Calculated properties

Q: What does LAK on r2SCAN geometries give for an In atom (neighbours O at 2.04, 2.08, 2.08 and 2.18 Å; H at 2.43 Å; nearest metal In at 2.99 Å; 2.21 Å from the defect) at an O vacancy holding one H (charge 0; as H on metal; the missing O was bonded to 3 In; nearest metals In at 2.1 Å, In at 2.1 Å, In at 2.2 Å, In at 3.1 Å and Zn at 3.5 Å) in amorphous In-Zn oxide (In:Zn = 5:1) (remark: not checked against measurements; a learned potential made the glass; the structure isn't a minimum in HSE06; it may ionize in a larger cell; the isotropic part lacks core polarization; this form is never the stable one in HSE06)?
A: The A<sub>iso</sub>(¹¹⁵In) is 653 MHz, the ¹¹⁵In hyperfine coupling tensor principal component (smallest in magnitude) is 612 MHz, the middle eigenvalue of the In-115 hyperfine matrix (ordered by magnitude) is 616 MHz and the A<sub>max</sub>(¹¹⁵In) (hyperfine principal value of largest magnitude) is 733 MHz.

Task: estimate the HSE06 on r2SCAN geometries result for an In atom (neighbours O at 2.09, 2.10, 2.11 and 2.18 Å; nearest metal In at 3.24 Å; 2.22 Å from the defect) with the most spin in its sphere at an O vacancy with one H 2.8 Å away (charge 0; as H on metal; the missing O was bonded to 1 Ga and 3 Zn; the metals nearest to the vacant site are Zn at 1.9 Å, In at 2.2 Å, Zn at 2.6 Å, Zn at 2.7 Å and Zn at 3.1 Å) in non-crystalline InGaZnO<sub>4</sub> formed by cooling at 3 kelvin per picosecond (remark: not checked against measurements; a learned potential made the glass; it may ionize in a larger cell; this method's Ga and In couplings were 30 to 70% too small in two measured radicals; the isotropic part lacks core polarization; this form is never the stable one in HSE06).
Answer: A<sub>iso</sub>(¹¹⁵In) 1789 MHz, ¹¹⁵In hyperfine coupling tensor principal component (smallest in magnitude) 1741 MHz, middle eigenvalue of the In-115 hyperfine matrix (ordered by magnitude) 1743 MHz and A<sub>max</sub>(¹¹⁵In) (hyperfine principal value of largest magnitude) 1883 MHz

Task: estimate the LAK on r2SCAN geometries result for an In atom (neighbours O at 2.06, 2.07, 2.10, 2.15 and 2.34 Å; nearest metal Ga at 2.97 Å; 4.13 Å from the defect) at an O vacancy with one H 3.1 Å away (charge 0; as H on metal; the missing O was bonded to 1 In, 1 Ga and 2 Zn; the metals nearest to the vacant site are Zn at 1.9 Å, In at 2.2 Å, In at 2.4 Å, Ga at 2.7 Å and Ga at 3.4 Å) in amorphous In-Ga-Zn oxide (In:Ga:Zn = 4:2:3) (remark: not checked against measurements; a learned potential made the glass; it may ionize in a larger cell; the isotropic part lacks core polarization; this form is never the stable one in HSE06).
Answer: A<sub>iso</sub>(¹¹⁵In) 109 MHz, ¹¹⁵In hyperfine coupling tensor principal component (smallest in magnitude) 105 MHz, middle eigenvalue of the In-115 hyperfine matrix (ordered by magnitude) 106 MHz and A<sub>max</sub>(¹¹⁵In) (hyperfine principal value of largest magnitude) 115 MHz

Task: estimate the r2SCAN result for an In atom (neighbours O at 2.08, 2.13 and 2.14 Å; nearest metal Zn at 2.78 Å; 2.48 Å from the defect) with the most spin in its sphere at an O vacancy holding one H (charge 0; as H on metal; the missing O was bonded to 1 In and 2 Zn; nearest metals Zn at 1.6 Å, In at 2.1 Å, In at 2.5 Å, Ga at 3.0 Å and Zn at 3.0 Å) in amorphous mixed oxide of indium, gallium and zinc in the atomic proportions 1:1:4 (remark: not checked against measurements; a learned potential made the glass; this method's Ga and In couplings were 30 to 70% too small in two measured radicals; the isotropic part lacks core polarization; this form is never the stable one in HSE06).
Answer: A<sub>iso</sub>(¹¹⁵In) 7119 MHz, ¹¹⁵In hyperfine coupling tensor principal component (smallest in magnitude) 7016 MHz, middle eigenvalue of the In-115 hyperfine matrix (ordered by magnitude) 7019 MHz and A<sub>max</sub>(¹¹⁵In) (hyperfine principal value of largest magnitude) 7322 MHz

Q: What does LAK on r2SCAN geometries give for an In atom (neighbours O at 2.10, 2.15, 2.16, 2.20, 2.25 and 2.32 Å; nearest metal In at 3.14 Å; 4.61 Å from the defect) at an O vacancy holding one H (charge 0; as H on metal; the missing O was bonded to 1 In and 3 Zn; nearest metals Zn at 2.0 Å, Zn at 2.0 Å, In at 2.2 Å, Zn at 2.8 Å and In at 3.0 Å) in amorphous mixed oxide of indium, gallium and zinc in the atomic proportions 3:1:1 (remark: not checked against measurements; a learned potential made the glass; it may ionize in a larger cell; the isotropic part lacks core polarization; this form is never the stable one in HSE06)?
A: The A<sub>iso</sub>(¹¹⁵In) is 76.0 MHz, the ¹¹⁵In hyperfine coupling tensor principal component (smallest in magnitude) is 71.0 MHz, the middle eigenvalue of the In-115 hyperfine matrix (ordered by magnitude) is 72.0 MHz and the A<sub>max</sub>(¹¹⁵In) (hyperfine principal value of largest magnitude) is 84.0 MHz.

Task: estimate the LAK on r2SCAN geometries result for an In atom (neighbours O at 2.04, 2.05, 2.08 and 2.13 Å; nearest metal Ga at 3.12 Å; 5.6 Å from the defect) at an O vacancy (charge +1; the missing O was bonded to 1 In and 2 Ga; nearest metals Ga at 2.0 Å, In at 2.0 Å, Ga at 2.5 Å, Ga at 3.0 Å and Ga at 3.4 Å) in indium gallium oxide (amorphous, 1 In per 2 Ga) (remark: not checked against measurements; a learned potential made the glass; the isotropic part lacks core polarization; this form is never the stable one in HSE06).
Answer: A<sub>iso</sub>(¹¹⁵In) 71.1 MHz, ¹¹⁵In hyperfine coupling tensor principal component (smallest in magnitude) 69.4 MHz, middle eigenvalue of the In-115 hyperfine matrix (ordered by magnitude) 69.7 MHz and A<sub>max</sub>(¹¹⁵In) (hyperfine principal value of largest magnitude) 74.4 MHz

Q: What does r2SCAN give for an In atom (neighbours O at 2.08, 2.10, 2.13 and 2.23 Å; H at 1.89 Å; nearest metal In at 3.15 Å; 1.89 Å from the defect) at an O vacancy holding one H (charge 0; as H on metal; the missing O was bonded to 2 In and 1 Ga; nearest metals Ga at 2.0 Å, In at 2.0 Å, In at 2.1 Å, In at 3.7 Å and Ga at 3.7 Å) in amorphous In-Ga oxide (In:Ga = 1:1) (remark: not checked against measurements; a learned potential made the glass; it may ionize in a larger cell; this method's Ga and In couplings were 30 to 70% too small in two measured radicals; the isotropic part lacks core polarization; this form is never the stable one in HSE06)?
A: The A<sub>iso</sub>(¹¹⁵In) is -81.0 MHz, the ¹¹⁵In hyperfine coupling tensor principal component (smallest in magnitude) is -54.0 MHz, the middle eigenvalue of the In-115 hyperfine matrix (ordered by magnitude) is -92.0 MHz and the A<sub>max</sub>(¹¹⁵In) (hyperfine principal value of largest magnitude) is -96.0 MHz.

Q: What does HSE06 on r2SCAN geometries give for an In atom (neighbours O at 2.03, 2.22, 2.29 and 2.30 Å; nearest metal In at 3.06 Å; 3.48 Å from the defect) with the most spin in its sphere at an O vacancy holding one H (charge 0; as H on metal; the missing O was bonded to 2 In and 1 Ga; nearest metals Ga at 2.1 Å, In at 2.4 Å, In at 2.8 Å, In at 3.2 Å and In at 3.5 Å) in amorphous In-Ga-Zn oxide (In:Ga:Zn = 10:1:1) (remark: not checked against measurements; a learned potential made the glass; it may ionize in a larger cell; this method's Ga and In couplings were 30 to 70% too small in two measured radicals; the isotropic part lacks core polarization; this form is never the stable one in HSE06)?
A: The A<sub>iso</sub>(¹¹⁵In) is 6374 MHz, the ¹¹⁵In hyperfine coupling tensor principal component (smallest in magnitude) is 6283 MHz, the middle eigenvalue of the In-115 hyperfine matrix (ordered by magnitude) is 6289 MHz and the A<sub>max</sub>(¹¹⁵In) (hyperfine principal value of largest magnitude) is 6550 MHz.